{"compound": "HfZrSe₂Te₂", "space_group": "P2/m", "method": "rVV10", "heat of formation [eV atom⁻¹]": -1.0}
{"compound": "MgZnO2", "space_group": "C2/m", "method": "MACE-MPA-0+D3(BJ) (machine-learned potential)", "heat of formation [eV atom⁻¹]": -2.2}
{"compound": "Al₆S₇", "space_group": "P2₁/m", "method": "optB88-vdW", "remark": "doubtful: it includes the strain energy of another functional's geometry", "heat of formation [eV atom⁻¹]": -1.1}
{"compound": "Hf₃VSe₈", "space_group": "C2/m", "method": "optB88-vdW", "remark": "doubtful: it includes the strain energy of another functional's geometry", "heat of formation [eV atom⁻¹]": -1.2}